r2SCAN+rVV10//rev-vdW-DF2 predicts that H2O2 adsorbed on the (111) face of iridium already covered with 1.9 cyclopentadienyl ligands per square nanometer (surface cell area 1.61 nm²) (remark: the same calculation in rev-vdW-DF2 missed its lab check on clean surfaces; the layer has a lower arrangement that the search missed) has a surface binding energy of the adsorbate, Eb (negative if bound) of -0.86 eV.
r2SCAN+rVV10 gives PH3 on amorphous Si3N4 bearing F and NH at 4.3 and 4.3 per nm², respectively (coverage 0.86 × 10¹⁴ cm⁻², molecular state) (remark: not checked against measurements; one small patch, and a learned potential made the glass; the surface is metastable, as it has a lower form) an adsorption energy, negative when adsorption is favourable of -0.35 eV.
RPBE-D3//r2SCAN+rVV10 predicts that CoCp(CO)2 adsorbed on α-cristobalite SiO2(101) with 4.9 Si-CH3 per nm² (coverage 0.61 × 10¹⁴ cm⁻², molecular state) (remark: not checked against measurements) has an adsorption energy, negative when adsorption is favourable of -0.48 eV.
rev-vdW-DF2 gives Co(Me-amd)2 adsorbed on Si-terminated CoSi2(111) precovered with 16.1 Si per nm² (1.49 nm² cell, Me-amd: N,N'-dimethylacetamidinate) (remark: this method missed its lab check on clean surfaces) a surface binding energy of the adsorbate, Eb (negative if bound) of -3.91 eV and a ΔΔE_ads vs. clean surface (positive = weaker binding) of 0.19 eV.